Computed values

At the vdW-DF level, the (101) tetragonal NZr₂ surface (I4₁/amd) (8.1 Å thick) shows a density of states within about 0.2 eV of the Fermi energy of 1.014 states/eV per atom.

At the r2SCAN level, W substituting for Ti (site 2 of 2) in Ti4SnC2P (P-6m2) (1 in 16) shows a substitutional energy of 1.6 eV.

According to HSE06, the (100) tetragonal CoFeNiPt surface (I4̄m2) (3.7 Å thick) has an electron work function of 4.3 eV.

At the HSE06 level, tetragonal IrPtZr₄ (P4/mcc) shows a computed band gap Eg of 0.0 eV.

At the LDA level, an ultrathin sheet of monoclinic GeI₄Pb (C2/m) (4-layer slab) (remark: doubtful) shows a direction-averaged hole mass mh (harmonic mean) of 1.360 m₀.

According to PET-MAD-S 1.6 (machine-learned potential), a neutral missing nitrogen atom in tetragonal CaLa₂NSb (P4/mmm) (40-site supercell, all Δμ = 0 relative to the elemental phases) has a defect formation enthalpy ΔHf of 4.0 eV.

At the optB88-vdW level, a bismuth atom occupying an antimony lattice site in tetragonal SbYZr (I4/mmm) (1 in every 10 substituted) (remark: doubtful: it includes the strain energy of another functional's geometry) shows a substitutional energy of 0.8 eV.

According to PET-OMat-S (machine-learned potential), triclinic B₃Hf₅N₂Zr (P1) has a ΔEf of -1.0 eV atom⁻¹.